HSE06 on r2SCAN+rVV10 geometries run on a free-standing (001) film of 6 cation layers cut from tetragonal (P42/nmc) HfO2, indexed on a 3.6 × 3.6 × 5.2 Å cell, with 2 × (O replaced by NH) on each face per 25 Å² cell (remark: not checked against measurements) finished: energy of the parent bulk crystal relative to the bulk monoclinic (P21/c) phase = 154.7 meV per cation
scalar-relativistic r2SCAN run on an isolated pair of neutral As and Mo atoms, lowest electronic state found, spin-unrestricted finished: N_α − N_β at R = 0.7 Å = 1, N_α − N_β at R = 0.8 Å = 1, N_α − N_β at R = 0.9 Å = 1, N_α − N_β at R = 1 Å = 1, N_α − N_β at R = 1.1 Å = 1, N_α − N_β at R = 1.2 Å = 1
transition-state theory on HSE06-D3(BJ)//r2SCAN+rVV10 run on amorphous MoO3 with 4.1 OH/nm² (model of the native oxide on Mo), reaction HfCpCl3 → Hf(C5H5)Cl2* + Cl* (HfCpCl3 = trichloro(cyclopentadienyl)hafnium), 1.46 nm² cell, gas at 10 Pa (remark: r2SCAN+rVV10 missed its lab check on sticking probabilities; from a constrained structure, not a true saddle; one patch of a glass that a learned potential made; with estimated vibrations) finished: log k (base 10, k in s⁻¹) for the surface reaction from the adsorbed state at 250 °C = 10.4
rev-vdW-DF2 run on cyclo-C(CH2CH3)CH2CH2CH2CH2CH2 adsorbed on Mo(111) (remark: this method missed its lab check) finished: formation energy relative to CH4(g) and H2(g) = 4.81 eV
r2SCAN+rVV10 on rescaled rev-vdW-DF2 geometries run on O diffusion into the Cu(111) surface, 2.0 O atoms/nm², from its most stable site on the surface to that up to 2.15 Å deep finished: overall energy barrier without zero-point correction = 1.64 eV
optB88-vdW//rev-vdW-DF2 run on Ti5Si3 (P63/mcm), (10-11) surface, outer planes as cut: Si/Ti/TiSi/Ti at depths of 0.0/0.1/0.4/0.8 Å (remark: not checked against measurements) finished: electron work function = 3.98 eV; vs experimental value: Ti5Si3 (P63/mcm): work function = 3.71 eV
r2SCAN+rVV10 run on bare W(110) surface, reaction [C4H11O3Si]* + Mo(CO)6 → [C4H11O3Si]Mo(CO)5* + CO at a full inhibitor layer of butyltrihydroxysilane (bound by Si(nBu)(OH)3 → SiC4H11O3* + ½ H2; 5.4 per nm²), 1.48 nm² cell (remark: not checked against measurements; from a constrained structure, not a true saddle) finished: E_TS − E(separated reactants) = 4.03 eV, E_TS − E_IS, with the adsorbed state as initial state (IS) = 4.45 eV
PBEsol run on polar orthorhombic (Pca21) Hf0.5Zr0.5O2 with Y on 6.25% of the cation sites and compensating vacancies on 1.56% of the O sites, stress-free, one quasi-random Hf15Zr15Y2O63 cell, single domain, axis 1 the long one and 3 along the polarization as counted from fluorite (remark: not checked against measurements) finished: elastic tensor component C11 = 360 GPa, elastic tensor component C22 = 371 GPa, elastic tensor component C33 = 367 GPa, elastic tensor component C23 = 126 GPa, elastic tensor component C13 = 116 GPa, elastic tensor component C12 = 146 GPa
r2SCAN run on TiN(001)/a-SiO2/TiN(001) stack with 1.7 extra O atoms per nm², Si atom (bonded to 4 O at 1.61 to 1.65 Å; 3.6 Å into the amorphous SiO2 from the electrode's outer plane) in a stack (remark: one small model of the interface) finished: Si Bader charge (ground state) = 3.33 e, number of extra electrons on the core-ionised atom in bands within approximately 1 eV of the Fermi level = 0.00
ωB97M-V//r2SCAN+rVV10 run on a-Si3N4 surface bearing 4.3 NH2 groups and 4.3 NH groups per nm², tetraisopropoxohafnium adsorbed, 2.33 nm² cell (remark: not checked against measurements; one patch of a glass that a learned potential made; the slab has a lower form) finished: molecular adsorption energy (negative if bound) = -2.31 eV
r2SCAN run on NiSi (nickel monosilicide) (Pnma, orthorhombic), Pd_Ni center, rich limits set by the pure elements or spontaneous vacancies, ignoring other compounds (remark: not checked against measurements) finished: Pd impurity formation energy in the Ni-rich limit, referenced to bulk Pd = 0.23 eV, Pd impurity formation energy in the Si-rich limit, referenced to bulk Pd = -0.71 eV
ωB97M-V//ωB97X-D3(BJ) run on gas-phase dissociative electron attachment e⁻ + PH(NHMe)2 → P(NHMe)2 + H⁻ (remark: not checked against measurements) finished: 0 K thermochemical threshold energy = 2.54 eV
r2SCAN+rVV10 run on Si(001)-(2×1), bare except at the reaction site, reaction F* + H* → HF(g) (recombinative desorption) at neighbouring atoms of two dimers in one row (Ge-F and Ge-H), 2.36 nm² cell (remark: a state with two lone dangling bonds may have a lower, spin-polarized form) finished: change in the reaction energy on including ZPE, with the products fully separated = -0.02 eV
r2SCAN run on Mo at the hcp Ru Σ7 (21-30)[0001] symmetric tilt GB, one solute atom per 0.61 nm² (remark: only its sign was checked against measurements; the host has moments that may be an artifact) finished: Rice-Wang change in work of separation per solute atom, solute left in its as-cleaved position (negative if embrittling) = 0.32 eV, solute-induced change in work of separation, without solute migration to a more stable surface site = 0.08 J m⁻²
transition-state theory on optB88-vdW//r2SCAN+rVV10 run on clean TiN(100), 1,2-ethanedithiol adsorbed, 1.16 nm² cell (remark: not checked against measurements; its electronic state is in doubt) finished: E_a(molecular desorption, 250 °C) in the Arrhenius rate law = 1.10 eV, log10[k_des,mol (s⁻¹)] at 150 °C = 4.1, log10[k_des,mol (s⁻¹)] at 250 °C = 6.7, log10[k_des,mol (s⁻¹)] at 350 °C = 8.4, log10[k_des,mol (s⁻¹)] at 450 °C = 9.5
ωB97M-V//ωB97X-D3(BJ) run on the gas-phase dissociation MgI2⁺ → MgI⁺ + I (remark: not checked against measurements) finished: dissociation energy at 0 K = 1.13 eV
r2SCAN-D4//ωB97X-D3(BJ) run on gaseous MoF2Cl2, name: dichlorodifluoromolybdenum (remark: the singlet is spin-contaminated, so the true gap is probably about twice this) finished: ΔE_elec(singlet − triplet) = 0.42 eV
transition-state theory on ωB97M-V//PBE0-D3(BJ) run on gas-phase reaction Co(dmap)3 + H2O → Co(OH)(dmap)2 + Hdmap, dmap: 1-dimethylamino-2-propoxo (remark: not checked against measurements; a ground state's spin is unsure; the barrier from the reactants' complex may be much higher) finished: log10(k′/s⁻¹), with k′ the pseudo-first-order rate constant at 100 Pa co-reactant and 200 °C = -0.3, log10(k′/s⁻¹), with k′ the pseudo-first-order rate constant at 100 Pa co-reactant and 300 °C = 0.1, log10(k′/s⁻¹), with k′ the pseudo-first-order rate constant at 100 Pa co-reactant and 400 °C = 0.4
HSE06 run on silicon-I, (Cl_i + Va_Si) complex, net spin 1 μB at charge +2 and 0 μB at charge +1 (remark: may be a broken-symmetry spin state; such values missed their lab check) finished: reorganisation energy λ for q = +2, starting at the q = +1 equilibrium geometry = 0.09 eV, mean number of phonons emitted (Huang–Rhys factor) on relaxing in charge state +2 from the charge +1 geometry = 5.1, effective vibrational quantum ħΩ at charge +2 along the generalized coordinate Q between charge states +2 and +1 = 18 meV, reorganisation energy λ for q = +1, starting at the q = +2 equilibrium geometry = 0.07 eV, mean number of phonons emitted (Huang–Rhys factor) on relaxing in charge state +1 from the charge +2 geometry = 4.2, effective vibrational quantum ħΩ at charge +1 along the generalized coordinate Q between charge states +2 and +1 = 17 meV
r2SCAN+rVV10 run on initially bare Pt(111), after adsorbing 11.2 I per nm², 0.80 nm² cell (remark: a rebuilt layer, which a real surface needn't reach; r2SCAN+rVV10's magnetism here may be an artefact) finished: back bonds broken per computational cell = 9
r2SCAN run on ZrIn2 (I41/amd, tetragonal), r2SCAN structure finished: G/A (ballistic) across (001) = 0.264 ×10¹⁵ S/m², G/A (ballistic) across (100) = 0.336 ×10¹⁵ S/m², G/A (ballistic) across (110) = 0.337 ×10¹⁵ S/m², G/A (ballistic) across (101) = 0.333 ×10¹⁵ S/m², G/A (ballistic) across (111) = 0.336 ×10¹⁵ S/m²
HSE06 on r2SCAN geometries run on amorphous In-Ga oxide (In:Ga = 1:5), O atom (bonded to 1 In and 2 Ga; 3.52 Å from the defect) at an O vacancy holding one H (charge -1; as H on metal; the missing O was bonded to 3 Ga; nearest metals Ga at 1.9 Å, Ga at 2.0 Å, Ga at 2.6 Å, Ga at 3.2 Å and Ga at 3.4 Å) (remark: such values missed their lab check; a learned potential made the glass; metals trap two of the electrons, and in HSE06 such forms are almost never as stable as charge +1; the sign means little, as η is near 1) finished: ¹⁷O quadrupole coupling C_Q (eQV_zz/h) = 4.83 MHz
r2SCAN run on interstitial H in amorphous In-Ga-Zn oxide (In:Ga:Zn = 2:3:1), charge -1, with H bonded to In at 1.92 Å, In at 1.92 Å, and 2.51 Å from the nearest O (remark: a learned potential made the glass; this method's wavenumbers just missed their lab check) finished: highest harmonic vibrational frequency of H = 1477 cm⁻¹, net charge on H by Bader partitioning = -0.47 e
r2SCAN+rVV10 run on a free-standing (10-10) film of 6 cation layers cut from wurtzite (P63mc) ZnO, 2×1 cell, with 2 NH3 taken up on each face per 34 Å² cell (remark: not checked against measurements) finished: bulk-normalized polar displacement at the slab center (component along the bulk polarization) = 100 %, in-plane polar displacement of cations relative to anions at the film centre (magnitude) = 0.624 angstrom, magnitude of the relative cation–anion displacement along the surface normal in the middle of the slab = 0.001 angstrom
HSE06 (relaxed in HSE06) run on interstitial H in amorphous In-Ga-Zn oxide (In:Ga:Zn = 1:1:2), mean over samples, Fermi level at the conduction band minimum, against ½H2 (remark: a learned potential made the glass; not checked against measurements) finished: site-minimum formation energy, charge +1 = -0.96 eV, lowest formation energy over sites at charge -1, considering only hydride configurations at -1 = 0.58 eV
transition-state theory on rev-vdW-DF2//r2SCAN+rVV10 run on amorphous SiO2 surface with 4.1 fluorine atoms per square nanometer, etch step (*O)2SiF2 + CF3(g) → (*O)SiF2(CF3) + *O• (CF3• breaking the Si-O back bond, from the Si side), at a site with one Si that starts bonded to F at 1.56, F at 1.58, O at 1.60 and O at 1.61 Å, whose 1.61 Å bond breaks, 1.45 nm² cell (remark: r2SCAN+rVV10 missed its lab check on barriers; a lower path may exist; one patch of a glass that a learned potential made; one site of one small amorphous model; semilocal DFT tends to lower or remove radicals' barriers; the surface is metastable, as it has a lower form) finished: base-10 logarithm of the reaction rate in s⁻¹ per unoccupied site, starting from the gaseous reactant at 1 Torr and 25 °C = -38.9, base-10 logarithm of the reaction rate in s⁻¹ per unoccupied site, starting from the gaseous reactant at 1 Torr and 250 °C = -21.5, base-10 logarithm of the reaction rate in s⁻¹ per unoccupied site, starting from the gaseous reactant at 1 Torr and 600 °C = -12.0, base-10 logarithm of the first-order rate constant in s⁻¹ for reaction of the adsorbed reactant at 25 °C = -29.5
LC-ωPBE-D3(BJ)/SMD//B3LYP-D4 with no outer waters run on aqueous conversion of [Al(C4H3O6)(H2O)3] (octahedral, singlet, ligand bound by 1 alcohol O and 2 carboxyl O, protonated at alcohol O) to [Al(C4H4O6)(OH)(H2O)3] (octahedral, singlet, ligand bound by 1 alcohol O and 1 carboxyl O, protonated at alcohol O and carboxyl O), balanced by liquid water; ligand, in any protonation state: L-tartrate (remark: not checked against measurements) finished: ΔG⦵ at 25 °C = 24.9 kJ mol⁻¹
HSE06-D3(BJ)//r2SCAN+rVV10 run on a-Al2O3 with a surface OH coverage of 7.2 per nm², reaction O-H* + MoOCl4 → O-MoOCl3* + HCl at a full inhibitor layer of acetylacetone (enol) (bound by Hacac + OH* → C5H7O2* + H2O; 3.6 per nm²), 1.11 nm² cell (remark: not checked against measurements; from a constrained structure, not a true saddle; one patch of a glass that a learned potential made; the slab has a lower form) finished: E_TS − E(separated reactants) = 1.13 eV, increase in TS energy caused by the inhibitor, relative to the uninhibited surface, each at its best site = 2.51 eV
HSE06 + transition-state theory with r2SCAN prefactors run on interstitial hydrogen in amorphous InGaZnO4, 168-atom sample no. 1 (remark: a learned potential made the glass; the activation energy is too high, to judge by measurements; the highest saddle's energy is only estimated) finished: log10 D (cm²/s) at 100 °C, q = +1 = -18.4, log10 D (cm²/s) at 200 °C, q = +1 = -14.5, log10 D (cm²/s) at 300 °C, q = +1 = -12.0, log10 D (cm²/s) at 400 °C, q = +1 = -10.2
transition-state theory on RPBE with r2SCAN+rVV10's prefactor run on a single Au adatom at an A step (with a square microfacet) of Au(111) (remark: the same calculation in r2SCAN+rVV10 missed its lab check on barriers; the prefactor is assumed, and may be tenfold off) finished: step-edge exchange rate per path for adatom descent at 25 °C = 1.8e+08 s⁻¹, step-edge exchange rate per path for adatom descent at 100 °C = 1e+09 s⁻¹, step-edge exchange rate per path for adatom descent at 250 °C = 8e+09 s⁻¹, step-edge exchange rate per path for adatom descent at 400 °C = 2.5e+10 s⁻¹
HSE06 run on monoclinic zirconium dioxide, Li_Zr center, in its lowest form at each charge (remark: a doubtful state; the supercell may bias an open shell's anisotropy; not checked against measurements) finished: Fermi level above E_V at which the stable charge state changes between 0 and -1, for a hydrostatic volume change of -1.5% = 1.553 eV, Fermi level above E_V at which the stable charge state changes between 0 and -1, for a hydrostatic volume change of +1.5% = 1.632 eV, (0/-1) charge transition level above the VBM at -2% biaxial strain in the (001) plane = 1.578 eV, Fermi level above E_V at which the stable charge state changes between 0 and -1, at -1% strain under uniaxial stress along [100] = 1.593 eV, Fermi level above E_V at which the stable charge state changes between 0 and -1, at +1% strain under uniaxial stress along [100] = 1.568 eV
rev-vdW-DF2 run on single W-for-Si substitution in the terminating Si plane of TaSi2(10-12) finished: W height above the topmost atoms of the clean surface = 0.18 angstrom, W offset from the lattice site = 0.77 angstrom, minimum W–Si interatomic distance = 2.45 angstrom, minimum W–Ta interatomic distance = 2.54 angstrom, atoms-in-molecules (AIM) charge of tungsten = -0.25 e, maximum host-atom displacement Δr_max = 0.23 angstrom